We ran hybrid DFT (HSE06) on a Hf dopant on a La site in cubic La2O3 (Wyckoff 8a site, 6-fold coordinated by O, mean neighbour distance 2.45 Å) and found that its nearest-neighbor Hf-O distance (charge state +1) is 2.16 angstrom, its Δr(Hf) from the lattice site, q = +1 is 0.00 angstrom, its nearest-neighbor Hf-O distance (charge state 0) is 2.11 angstrom and its Δr(Hf) from the lattice site, q = 0 is 0.01 angstrom.
We ran r2SCAN+rVV10 on the band of the symmetric C-H stretch of CH3 bonded to N (2 modes per cell) at the reacting site before the step O-H* + (O)2Hf(C5H5)(NMe2)* → (O)3Hf(C5H5)* + HNMe2 (earlier: HfCp(NMe2)3 binds at O-H and loses NMe2 as HNMe2, then the grafted group loses NMe2 as HNMe2 to another O-H) on amorphous SiO2 with 4.1 OH/nm² (cell area 1.5 nm²) (remark: not checked against measurements; one small patch, and a learned potential made the glass) and found that its infrared intensity per cell for polarization perpendicular to the surface is 1.3 km/mol.
We ran optB88-vdW//rev-vdW-DF2 on CH3CH2CHC adsorbed on the Rh (100) facet (remark: the same calculation in rev-vdW-DF2 missed its lab check) and found that its formation energy ΔEf with respect to gaseous CH4 and H2 is 2.41 eV.
When AlN (P63mc) at a doping level of 3.0×10²¹ cm⁻³ (6.25% substitution of N by O) (periodically repeated neutral dopants, lattice constants fixed at the undoped r2SCAN values, no SOC) is calculated with TASK on r2SCAN geometries (remark: not checked against measurements), the calculated bandgap of the undoped material is 5.876 eV.
We ran DFT (r2SCAN) on a Ga atom (bonded to 5 O; 3.16 Å from the defect) at interstitial H (charge -1; as H on metal; nearest metals Ga at 1.6 Å, Zn at 2.4 Å, Ga at 2.8 Å, Zn at 2.9 Å and Ga at 3.0 Å) in amorphous oxide with a metal composition of In:Ga:Zn = 1:4:1 (remark: such values missed their lab check; a learned potential made the glass; usually not the lowest form at this charge) and found that its NQCC C_Q for Ga-71 is -18.8 MHz and its EFG asymmetry parameter η is 0.37.
We ran DFT (r2SCAN) on an O atom (bonded to 2 In and 1 Ga; 2.86 Å from the defect) at an O vacancy (charge +2; the missing O was bonded to 2 In and 1 Ga; nearest metals In at 2.1 Å, In at 2.7 Å, Ga at 3.0 Å, Ga at 3.0 Å and Ga at 3.2 Å) in amorphous In-Ga oxide (In:Ga = 1:1) (remark: not checked against measurements; a learned potential made the glass; includes a lasting rearrangement of the glass; without the cell's charged background, about 0.2 eV higher per unit of positive charge; with the core hole its sign may differ) and found that its O 1s binding energy shift in the initial-state approximation, relative to the O mean in the pristine film is 0.01 eV and its defect-induced initial-state shift in the O 1s binding energy of the same atom is -0.25 eV.
We ran RPBE+D4 on Al substituting for Ni at the coincidence interface of Pnma NiSi(010) with two sheets of graphene (one solute atom per 1.13 nm², matched at 4:21 surface cells, rotated by 12.6°, graphene strained by 2.4% and 1%) (remark: the same calculation in r2SCAN missed its lab check; an idealized interface, with no sites tried inside the graphene; its dispersion energy is unsure; its electronic state is unsure) and found that its ΔW_sep per solute atom (Rice-Wang), solute on the NiSi fracture surface, negative for embrittlement is -0.08 eV.
We ran r2SCAN with HSE06 band edges on Pd on Al's site in GaAl7N8 (Cm) (an ordered alloy, on the 2a site with 4 N neighbours at a mean 1.90 Å, with the pure elements as reservoirs) (remark: not checked against measurements) and found that its formation energy with the Fermi level at midgap is 7.36 eV and its energetically most favorable charge state, Fermi level halfway between VBM and CBM is 0.00 e.
When the etch step *GaF2 + HF(g) → *GaF2-F + H (on 1 N) (HF splitting its H-F bond) on GaN(0001) with F at three quarters of a monolayer relative to the top Ga layer (1.05 nm² surface cell) is calculated with HSE06-D3(BJ)//r2SCAN+rVV10 (remark: not checked against measurements; other bonds change too; the polar slab has an unscreened field; the product isn't quite the equation's), the reaction energy relative to the separated reactants is -0.28 eV.
When Y diffusion via vacancies in NbSi2 (P6222) (on the Nb sublattice, in a pair with one Nb vacancy) is calculated with optB86b-vdW on r2SCAN geometries (remark: the same calculation in r2SCAN missed its lab check; an upper bound), the Ea for diffusion at constant cv is 4.34 eV.
We ran RPBE//rev-vdW-DF2 on the elementary step Al(CH3)2Cl2* → Al(CH3)2Cl* + Cl* on the Al/Cu-terminated θ-CuAl2(101) surface and found that its activation barrier relative to the adsorbed reactant is 0.30 eV.
When interstitial H atom in the vicinity of the a-La2O3/a-HfO2 interface (amorphous HfO2 layer, 3.8 Å away from interface 1, bonded to 1 oxygen when the charge is +1, and to 2 hafnium and 2 lanthanum when it is -1) is calculated with TASK (remark: one site in one model; shallow levels aren't counted; its depth differs with its charge), the energetically favored charge state with the Fermi level at the top of the valence band of amorphous La2O3 is 1 e and the q(EF = E_CBM), a-La2O3 is -1 e.